Calculated properties

Ni–HfO2 interface; r²SCAN (remark: a learned potential made the glass; this method failed a lab check: effective work function on HfO₂); metal gate effective work function 4.21 eV
GaSi–ZrO2 interface; r²SCAN (remark: a learned potential made the glass; this method failed a lab check: effective work function on HfO₂); metal gate effective work function 3.90 eV
La–HfO2 interface; r²SCAN (remark: a learned potential made the glass; this method failed a lab check: effective work function on HfO₂); metal gate effective work function 3.22 eV
AlBe on amorphous HfO2; r²SCAN (remark: a learned potential made the glass; this method failed a lab check: effective work function on HfO₂); metal gate effective work function 3.53 eV
Al3Sb on amorphous HfO2; r²SCAN (remark: a learned potential made the glass; this method failed a lab check: effective work function on HfO₂); metal gate effective work function 3.47 eV
Co3Sc–HfO2 interface; r²SCAN (remark: a learned potential made the glass; this method failed a lab check: effective work function on HfO₂); metal gate effective work function 3.68 eV
Ta3Mo–SiO2 interface; r²SCAN (remark: a learned potential made the glass); metal gate effective work function 3.98 eV; separated-electrode WF 3.85 eV; work of separation W_sep without relaxation 2.28 J m⁻²
Pt3Mo–HfO2 interface; r²SCAN (remark: a learned potential made the glass; this method failed a lab check: effective work function on HfO₂); metal gate effective work function 4.72 eV
Pt3Bi–SiO2 interface; r²SCAN (remark: a learned potential made the glass); metal gate effective work function 4.08 eV; separated-electrode WF 4.07 eV; work of separation W_sep without relaxation 0.065 J m⁻²
Sb–HfO2 interface; r²SCAN (remark: a learned potential made the glass; this method failed a lab check: effective work function on HfO₂); metal gate effective work function 4.48 eV
La–Al2O3 interface; r²SCAN (remark: a learned potential made the glass; this method failed a lab check: effective work function on HfO₂); metal gate effective work function 3.47 eV
NbZr–SiO2 interface; r²SCAN (remark: a learned potential made the glass); metal gate effective work function 3.80 eV; separated-electrode WF 3.41 eV; work of separation W_sep without relaxation 2.93 J m⁻²
Pb3Cr–Al2O3 interface; r²SCAN (remark: a learned potential made the glass; this method failed a lab check: effective work function on HfO₂); metal gate effective work function 4.12 eV
AlNb–SiO2 interface; r²SCAN (remark: a learned potential made the glass); metal gate effective work function 3.99 eV; separated-electrode WF 4.21 eV; work of separation W_sep without relaxation 1.04 J m⁻²
Pt3Sb on amorphous ZrO2; r²SCAN (remark: a learned potential made the glass; this method failed a lab check: effective work function on HfO₂); metal gate effective work function 4.76 eV
Pt3Ta–ZrO2 interface; r²SCAN (remark: a learned potential made the glass; this method failed a lab check: effective work function on HfO₂); metal gate effective work function 4.58 eV